First-principles data

We ran PBEsol+DMFT on K2AgCoH6 in P-3m1 and found that its long-time d-shell moment in the paramagnet (maximum over sites) is 0.000 Bohr magnetons and its maximum short-time (τ = 0) d-shell moment is 1.174 Bohr magnetons. When the (101) surface of TaWSi₄ (tantalum tungsten silicide) in P4/mmm (12.0 Å thick) is calculated with DFT (r2SCAN), the mean nearest-neighbour distance is 2.581 angstrom, the film thickness (nucleus to nucleus) is 10.73 angstrom and the smallest interatomic separation is 2.513 angstrom. We ran DFT-LDA on the (11-20) surface of InSnSb in R3m (8.5 Å film) (remark: doubtful: it includes the strain energy of another functional's geometry) and found that its γ_surf is 0.48 J/m2. When PtTeS₄ in P1̄ is calculated with HSEsol (remark: doubtful), the calculated bandgap energy is 0.57 eV. We ran MACE-MPA-0+D3(BJ) (machine-learned potential) on SnLaBiPbO6 in R3 and found that its formation energy from the elements is -2.07 eV atom⁻¹. When a neutral S monovacancy (V_S) in Na₆S₂O₉ in I4/mmm (34-atom supercell) is calculated with DFT (r2SCAN), the net spin magnetic moment per cell is 6.001 Bohr magnetons and the largest on-site spin moment is 1.273 Bohr magnetons. We ran r²SCAN+SOC on the (001) surface of LaIr₄Ge₆ (lanthanum iridium germanide) in I4̄2m (8.9 Å thick) and found that its workfunction is 4.75 eV. We ran MACE-MPA-0 (machine-learned potential) on the (111) surface of SmH2 in Fm-3m (9.4 Å film) and found that its γ_surf is 0.82 J/m2. When Ca substituting for Y (14-fold site) in Y5Ir3 in P63/mcm (1 in 20) is calculated with DFT (r2SCAN), the a is 8.313 angstrom, the c-axis lattice parameter is 6.251 angstrom, the mean distance between the dopant and its 14 nearest neighbours is 3.252 angstrom and the ΔV_atom/V_atom is 0.032 %. When Cu2AlInO4 in P2/m is calculated with r²SCANh, the calculated bandgap energy is 2.23 eV. We ran DFT (PBEsol) on a neutral Ru monovacancy (V_Ru) (site 2 of 2) in Ti-Ru-Al compound Ti₆Ru₇Al₁₆ in Fm3̄m (29-site supercell, all Δμ = 0 relative to the elemental phases) and found that its E_f is 2.00 eV. We ran DFT (r2SCAN) on Se substituting for P (Se_P) in Ti₄P₃ (titanium phosphide) in I4̄3d (1 out of 12) and found that its density of states N(E) averaged over approximately E_F ± 0.4 eV is 0.692 states/eV per atom. We ran DFT (PBEsol) on B substituting for C (B_C) in U₂RhC₂ (uranium rhodium carbide) in I4/mmm (1 out of 10) and found that its ΔE_sub is 0.85 eV. When Zn substituting for Al (next to 4 As) in Al3As2Sb in Pmn21 (8.33% Zn) is calculated with hybrid DFT (HSE06), the calculated HOMO-LUMO gap is 0.000 eV. When Ta substituting for Sc in Sc2Mn3Fe in P63/mmc (1 in 12) is calculated with DFT (PBEsol), the density of states N(E) averaged over approximately E_F ± 0.4 eV is 1.127 states/eV per atom, the spin polarization near the Fermi level is 3.14 %, the net spin magnetic moment per cell is 8.348 Bohr magnetons and the largest on-site spin moment is 0.949 Bohr magnetons. When the (110) surface of KNa2Sb in Fm-3m (8.2 Å film) is calculated with DFT (r2SCAN), the E_vac − E_VBM is 3.41 eV.